r2SCAN+rVV10 shifted to the HSE06 gap predicts that K₂NpPuSe₄ (space group P2/m, no. 10) has a n(0) of 2.40, a clamped-ion dielectric permittivity ε(∞) of 5.76, an index of refraction n for 589 nm light of 2.64, an optical birefringence (λ → ∞) of 0.366, a birefringence (λ = 589 nm) of 0.594 and a direct absorption onset at α = 1 μm⁻¹ of 1.78 eV.

r²SCAN predicts that Y₃Ru₂Ga₃ (space group Cmcm, no. 63) has an electronic DOS at the Fermi energy of 0.54 per eV per atom.

r2SCAN+U shifted to the HSE06 gap predicts that KNi(SO4)2 (space group P-3) has an ordinary index no at 589 nm (E ⊥ c) of 0.50 and a c-axis refractive index at 589 nm of 0.77.

r²SCAN predicts that BaIr₄In₂Ge₄ (space group I-42m, no. 121) has a B/G ratio of 1.68, a longitudinal wave speed cL of 4.80 km s⁻¹, a transverse speed of sound of 2.76 km s⁻¹, a Debye velocity of 3.07 km s⁻¹, a ΘD of 339 K and a κL,min of 0.79 W/(m·K).

r2SCAN+rVV10 gives SrCaRhZn (space group R3m, no. 160) a modulus of rigidity of 11.5 GPa, a tensile modulus of 30.5 GPa, a ν of 0.33, a density of 4.15 g/cm^3, a modulus of hydrostatic compression of 25.2 GPa and a universal anisotropic index of 2.0.

r²SCAN gives Sc₄Ti₂N₃S₃ (space group C2/c, no. 15) a n(Sc 3d) per atom summed over filled states of 1.7, a barycentre of the filled part of the Sc 3d band referenced to the Fermi energy of -3.37 eV, a n(Ti 3d) per atom summed over filled states of 2.6, a barycentre of the filled part of the Ti 3d band referenced to the Fermi energy of -2.61 eV, a n(N 2p) per atom summed over filled states of 4.2 and a barycentre of the filled part of the N 2p band referenced to the Fermi energy of -4.50 eV.

r²SCAN gives Pr₃Si₂ (space group P4/mbm, no. 127) (remark: metallic, and in good metals electrons carry most of the heat) a B/G ratio of 1.70, a longitudinal wave speed cL of 4.46 km s⁻¹, a transverse speed of sound of 2.56 km s⁻¹, a Debye velocity of 2.85 km s⁻¹, a ΘD of 282 K and a κL,min of 0.59 W/(m·K).

r2SCAN+rVV10 predicts that Tl₂SmHoS₄ (space group P2/m, no. 10) has an effective hole mass along the ab-plane normal of 0.20 m_0, a hole effective mass along the b axis of 0.57 m_0 and a hole mass along the a-axis of 0.57 m_0.

r²SCAN gives U₃Pt₄Ga₂ (space group C2/m, no. 12) an average Bader volume of U of 19.2 Å3, an average Bader volume of Pt of 22.3 Å3 and an average Bader volume of Ga of 14.0 Å3.

r²SCAN predicts that BaAgPdF₆ (space group P1, no. 1) has a me* (DOS) of 6.3 m_0, an effective conduction band density of states (300 K) of 4e+20 cm^-3, an energy difference from the first conduction band to the next with the same spin of 0.38 eV, a mh* of 35 m_0, a mdh* of 20 m_0 and a hole effective density of states (Nv) at room temperature of 2.2e+21 cm^-3.

r²SCAN gives LaWC₂ (space group Pnma, no. 62) an orbital-resolved DOS at EF for La 5d (eV⁻¹ per La atom) of 0.33, an orbital-resolved DOS at EF for La 4f (eV⁻¹ per La atom) of 0.065, an orbital-resolved DOS at EF for W 5d (eV⁻¹ per W atom) of 0.44 and an orbital-resolved DOS at EF for C 2p (eV⁻¹ per C atom) of 0.12.

r2SCAN+U gives K₃PuO₄(OH)₂·2H₂O (space group P2₁/c, no. 14) a n(O 2p) per atom summed over filled states of 4.8, a centre of gravity of the occupied O 2p states with respect to the top of the valence band of -2.34 eV, a n(H 1s) per atom summed over filled states of 0.3 and a centre of gravity of the occupied H 1s states with respect to the top of the valence band of -6.35 eV.